Task: estimate the DFT (PBEsol) result for SrCaPbSnO6 [Pc].
Answer: E_form -2.06 eV per atom

Task: estimate the DFT (PBEsol) result for CaCdSi [P63/mmc].
Answer: E_form -0.37 eV per atom

Task: estimate the WC result for HfAuGa [F-43m] (biaxially strained by +1% in the (001) plane).
Answer: calculated Eg (direct) 0.763 eV

Task: estimate the MS-PBEl result for PdCuZnAl [P4mm].
Answer: volume 13.4 Å³/atom

Q: What does optB86b-vdW give for RbAcTe2 [P63/mmc]?
A: The E_form is -1.51 eV per atom.

Task: estimate the DFT (PBEsol) result for HfCuNi [I4mm] (on the lattice of HfPdNi).
Answer: density of states within about 0.2 eV of the Fermi energy 0.417 states/eV per atom, ⟨vF⟩ 4.717 10⁵ m/s, Drude ħω_p (rms average over x, y and z) 4.302 eV, basal-plane Drude plasma energy ħω_p 4.532 eV, unscreened plasma frequency along c 3.802 eV and product of resistivity and electron mean free path, averaged over directions 13.75 10⁻¹⁶ Ω m²

Q: What does DFT (PBEsol) give for CsLiGeF6 [P312]?
A: The static k value is 5.6.

Q: What does DFT (r2SCAN) give for LiAgNb2O6 [R3]?
A: The E_form is -2.42 eV per atom.